Computed values

Compound  Space group  System  Functional  Remark  Result
dimolybdenum nitride  I41/amd, no. 141  freestanding [100]-oriented nanowire, 0.57 nm in diameter,, 9 atoms per repeat, as Mo6N3  PBEsol on rescaled r2SCAN geometries  this method missed its lab check on elements' work functions; partly reconstructed from the ideal cut; counted from a Fermi level inside its gap  workfunction ϕ 3.99 eV
a 5-atom Pt cluster on TiN(111), with a full layer of NH in the places of the next N  -  unreacted with the surface  GGA-PBEsol  the same calculation in r2SCAN+rVV10 missed its lab check; a lower flat form between the capping groups may have been missed; a larger cell may hold a lower, longer shape; rests on an intact structure that is metastable against reacting with the surface; an idealized termination  energy of the heaped or upright form less the flat-lying form -1.59 eV